First-principles data

According to hybrid DFT (HSE06), Y2Cu2Ga (space group Cmmm, No. 65) has a B0 of 74 GPa. According to hybrid DFT (HSE06), LiLa2NbO6 (space group P21/c) (+3% shear strain between [001] and [010]) has a wavenumber of the lowest-lying optical phonon at the Brillouin zone centre (negative if imaginary) of 65.32 cm⁻¹. At the DFT (PBEsol) level, MgGa2SiN4 (space group I-42m, No. 121) (biaxially strained by +3% in the (001) plane) shows a wavenumber of the lowest-lying optical phonon at the Brillouin zone centre (negative if imaginary) of 200.8 cm⁻¹, an average κL at 300 K of 59.33 W m⁻¹ K⁻¹, a κph(300 K) perpendicular to the c axis of 62.52 W m⁻¹ K⁻¹ and a Tr(κL)/3 at 300 K with zero isotopic mass variance of 62.48 W m⁻¹ K⁻¹. At the CHGNet 0.3.0 (machine-learned potential) level, Cs2MoOCl5 (space group I4mm, No. 107) (remark: without LO-TO splitting) shows a highest-frequency Γ mode without LO–TO splitting of 904 cm⁻¹. According to DFT (PBEsol), ScTiCu4In2 (space group P4/mmm, No. 123) has a B0 of 123 GPa. At the hybrid DFT (HSE06) level, Y3PS2 (space group Immm, No. 71) shows a wavenumber of the lowest-lying optical phonon at the Brillouin zone centre (negative if imaginary) of 117.5 cm⁻¹. According to SevenNet-l3i5 (machine-learned potential), B4PAsSb2 (space group I-42m, No. 121) (biaxially strained by -1.5% in the (001) plane) has a volume per atom of 15.0 Å³/atom. At the PBEsol+D3(BJ) level, Ga2AlP2Sb (space group I-4m2, No. 119) (at p = 3 GPa) shows a volume per atom of 21.7 Å³/atom. According to DFT (r2SCAN), LaLuS3 (space group Cmcm) has a hole effective mass (harmonic mean over directions) of 0.569 mₑ. According to hybrid DFT (HSE06), CuF3 (space group R-3c, No. 167) (biaxially strained by -2.4% in the (10-10) plane) (remark: doubtful) has a strain energy Es of -133.3 meV atom⁻¹ and an average in-plane normal stress (+ tensile, − compressive) of -2.222 GPa. According to DFT (PBEsol), Li2Ta2SeS3 (space group P3m1, No. 156) (uniaxial strain ∥ [1-100]: +1.5%, transverse dimensions constant) has a static dielectric constant of 14.9. According to HSE12s, BaSrMnTeO6 (space group F-43m) (remark: not the ground state) has an isotropic aggregate VS of 3.408 km/s and an elastic-constant Debye temperature TD of 476.8 K.